First-principles data

Within PBEsol, the Ge(Si)× defect (site 4 of 4) in Pt₂GeSi in Pm, no. 6 (supercell size: 32 atoms, reference: pure elements) is found to have a ΔEf of 0.46 eV.
Within PBEsol, a (100) film of nickel monogermanide (around 8 angstroms thick, outermost germanium swapped out for aluminum) is found to have a calculated band gap Eg of 0.00 eV.